DFT results

Crystal	Space group	Case	Functional	Result
Se1 Te7 W4	P3m1	-	HSE06@PBE	calculated band gap E_g 1.02 eV
Cr1 Fe2 O8 Si2	P-1	-	PBE+U	ΔH_f -2.49 eV per atom
C4 Si3 Sn1	Amm2	+1.6% uniaxial strain along [100]	SevenNet-l3i5 (machine-learned potential)	energy difference ΔE with respect to the unstrained lattice 2.837 meV atom⁻¹; uniaxial stress σ (positive in tension) 4.793 GPa
Ba1 Ca1 O8 W2	I-4	on the lattice of BaSrW2O8	DFT-LDA	calculated band gap E_g 4.09 eV
In2 S1 Se1	Pmn21	-	DFT (PBE)	harmonic mean of the directional hole effective masses 0.624 m0
Br1 N1 Pt2	P-4m2	-	PET-OMAD-S (machine-learned potential)	ΔH_f 0.44 eV per atom
body-centered cubic W	-	-1% biaxial strain in the (001) plane	DFT (PBE)	N(E) within ~0.2 eV of E_F 0.446 states/eV per atom; mean magnitude of the group velocity on the Fermi surface 8.120 10⁵ m/s; half-trace of the in-plane stress tensor (compression negative) -5.652 GPa
Cd3PAs	Cmme	-	DFT (PBEsol)	mass density 6.053 g cm⁻³; average nearest-neighbour interatomic distance 2.673 Å; a-axis lattice constant 8.612 Å; unit cell dimension b 9.008 Å; c-axis lattice parameter 6.268 Å; mean first-shell distance at the Cd site 2.809 Å
Mo5 W2	C2/m	at 2.5 GPa	DFT (PBEsol)	N(E) within ~0.2 eV of E_F 0.564 states/eV per atom
Ge1 O6 Si2	C222	-	DFT (PBE)	calculated band gap E_g 4.49 eV
AgAu2In	F-43m	-	revPBE	N(E) within ~0.2 eV of E_F 0.269 states/eV per atom; mean magnitude of the group velocity on the Fermi surface 13.24 10⁵ m/s
4Hb-TaS2	P63/mmc	-	PBE+D3(BJ)	N(E) within ~0.4 eV of E_F 0.507 states/eV per atom